Computed values

crystal; case; theory; remark; result
bare Cu(111) surface; "reaction [C2H5O]* + Hf(NEtMe)4 → NEtMe* + [C2H5O]Hf(NEtMe)3 (Hf(NEtMe)4 = tetrakis(ethylmethylamido)hafnium) at a full inhibitor layer of ethanol (bound by EtOH → C2H5O* + ½ H2; 4.7 per nm²), less one molecule per cell,, cell footprint 1.48 nm²"; r2SCAN+rVV10; -; "reacting Hf-O distance at the transition state 1.99 Å; reacting Hf-N distance at the transition state 3.21 Å; reacting N-Cu distance at the transition state 2.03 Å"
bare Ru(0001) surface; "reaction [C2H3O2]* + Hf(MeCp)2Me(OMe) → Me* + [C2H3O2]Hf(MeCp)2(OMe)* (Hf(MeCp)2Me(OMe) = methoxo(methyl)bis(methylcyclopentadienyl)hafnium) at a full inhibitor layer of acetic acid (bound by AcOH → C2H3O2* + ½ H2; 7.6 per nm²), less one molecule per cell,, cell footprint 1.57 nm²"; r2SCAN+rVV10; an unconfirmed saddle; "reacting Hf-O distance at the transition state 2.22 Å; reacting Hf-C distance at the transition state 2.71 Å; reacting C-Ru distance at the transition state 3.07 Å"
a-Si₃N₄ with an areal density of 4.3 per nm² for NH₂ and 4.3 per nm² for NH; "reaction [C2H3O2]* + HfCp2Cl2 → Cl* + [C2H3O2]Hf(C5H5)2Cl (HfCp2Cl2 = dichlorobis(cyclopentadienyl)hafnium) at a full inhibitor layer of acetic acid (bound by AcOH + NH2* → C2H3O2* + NH3; 4.3 per nm²), less one molecule per cell,, cell footprint 1.16 nm²"; r2SCAN+rVV10; "one patch of a glass that a learned potential made; the slab has a lower form"; "reacting Hf-O distance at the transition state 2.80 Å; reacting Cl-Si distance at the transition state 2.32 Å; reacting Hf-Cl distance at the transition state 2.52 Å; reacting O-Si distance at the transition state 2.24 Å"
bare W(110) surface; "reaction [C2H5O]* + Hf(NMe2)4 → NMe2* + [C2H5O]Hf(NMe2)3 (Hf(NMe2)4 = tetrakis(dimethylamido)hafnium) at a full inhibitor layer of ethanol (bound by EtOH → C2H5O* + ½ H2; 6.7 per nm²), cell footprint 1.48 nm²"; r2SCAN+rVV10; "an inhibitor lifts off the surface, over an unknown barrier; an unconfirmed saddle"; "reacting Hf-O distance at the transition state 2.05 Å; reacting Hf-N distance at the transition state 2.89 Å; reacting N-W distance at the transition state 2.43 Å"
a-HfO₂ slab with 6.7 surface OH per nm²; "reaction [C2H3O2]* + Hf(NEtMe)4 → NEtMe* + [C2H3O2]Hf(NEtMe)3* (Hf(NEtMe)4 = tetrakis(ethylmethylamido)hafnium) at a full inhibitor layer of acetic acid (bound by AcOH + OH* → C2H3O2* + H2O; 6.7 per nm²), less one molecule per cell,, cell footprint 1.19 nm²"; r2SCAN+rVV10; "an unconfirmed saddle; one patch of a glass that a learned potential made"; "shorter forming-or-breaking Hf-O distance at the TS 2.10 Å; TS Hf···O distance, longer reacting contact 3.51 Å; shorter forming-or-breaking N-Hf distance at the TS 2.34 Å; TS N···Hf distance, longer reacting contact 3.06 Å"
clean TiN(100); "reaction [C4H7O]* + Hf(NMe2)4 → NMe2* + [C4H7O]Hf(NMe2)3* (Hf(NMe2)4 = tetrakis(dimethylamido)hafnium) at a full inhibitor layer of butanal (bound by butanal → C4H7O* + ½ H2; 5.6 per nm²), less one molecule per cell,, cell footprint 1.78 nm²"; r2SCAN+rVV10; an unconfirmed saddle; "reacting Hf-O distance at the transition state 3.06 Å; reacting N-Ti distance at the transition state 3.33 Å; reacting Hf-N distance at the transition state 2.16 Å"
a-SiO₂ slab with 4.1 surface OH per nm²; "reaction [C2H3O2]* + HfCl4 → Cl* + [C2H3O2]HfCl3 at a full inhibitor layer of acetic acid (bound by AcOH + OH* → C2H3O2* + H2O; 3.4 per nm²), cell footprint 1.45 nm²"; r2SCAN+rVV10; "an unconfirmed saddle; one patch of a glass that a learned potential made; the slab has a lower form"; "reacting Hf-O distance at the transition state 2.50 Å; reacting Cl-Si distance at the transition state 2.76 Å; reacting Hf-Cl distance at the transition state 2.45 Å; reacting O-Si distance at the transition state 1.94 Å"
Cu2O(100) with 5.6 bridging OH per nm² (a model of copper's native oxide); "reaction HfCl4 → HfCl3* + Cl* at a full inhibitor layer of aniline (bound by aniline + OH* → C6H6N* + H2O; 4.2 per nm²), less one molecule per cell,, 1.43 nm² cell"; r2SCAN+rVV10; -; "reacting Hf-O distance at the transition state 2.00 Å; reacting Cl-Cu distance at the transition state 2.45 Å; reacting Hf-Cl distance at the transition state 2.63 Å; reacting O-Cu distance at the transition state 2.24 Å"
clean a-Al₂O₃ surface; "reaction HfCl4 → HfCl3* + Cl* at a full inhibitor layer of (dimethylamino)trimethylsilane (bound by SiMe3(NMe2) → SiC4H12N* + CH3*; 0.9 per nm²), cell footprint 1.11 nm²"; r2SCAN+rVV10; "an unconfirmed saddle; one patch of a glass that a learned potential made"; "reacting Hf-O distance at the transition state 2.48 Å; reacting Cl-Al distance at the transition state 2.72 Å; reacting Hf-Cl distance at the transition state 2.48 Å; reacting O-Al distance at the transition state 1.87 Å"
wurtzite-type CoO(0001) surface with a bridging OH coverage of 5.7 nm⁻² (model of the native oxide of Co); "reaction [C5H7O2]* + Hf(NMe2)4 → NMe2* + [C5H7O2]Hf(NMe2)3* (Hf(NMe2)4 = tetrakis(dimethylamido)hafnium) at a full inhibitor layer of acetylacetone (enol) (bound by Hacac + OH* → C5H7O2* + H2O; 2.8 per nm²), cell footprint 1.40 nm²"; r2SCAN+rVV10; "an unconfirmed saddle; other bonds change too"; "reacting Hf-O distance at the transition state 2.62 Å; reacting N-Co distance at the transition state 2.05 Å; reacting Hf-N distance at the transition state 2.57 Å"